[rev-vdW-DF2] VMoSe2Te2 (P-6m2): ΔHf = -0.5 eV per atom
[r²SCAN] Ta2NiAu (P4mm): ΔHf = -0.2 eV per atom
[MS1] KAuH2 (Immm): ΔHf = -0.1 eV per atom
[GGA-PBEsol] La2Rh4CoNiB2 (I4/mmm): ΔHf = -0.6 eV per atom
[r2SCAN+D3(BJ)] In4AuSb5 (I-4): ΔHf = -0.1 eV per atom
[OFR2] MnRhCoSi (F-43m): ΔHf = -0.5 eV per atom
[vdW-DF-C09] IrRhZnGa (F-43m): ΔHf = -0.5 eV per atom
[SOGGA11] K3AuS2 (R-3c) (remark: doubtful: it includes the strain energy of another functional's geometry): ΔHf = -0.7 eV per atom
[TM] InGa2Zn (Pmmm) (remark: doubtful: it includes the strain energy of another functional's geometry): ΔHf = 0.1 eV per atom
[HSE] MgZrZn6 (P4/mmm) (remark: doubtful: it includes the strain energy of another functional's geometry): ΔHf = -0.1 eV per atom
[MS1] CsRbBi2S4 (C2) (remark: doubtful: it includes the strain energy of another functional's geometry): ΔHf = -0.8 eV per atom
[GGA-PBEsol] TaNbMn2 (P4/mmm): ΔHf = -0.2 eV per atom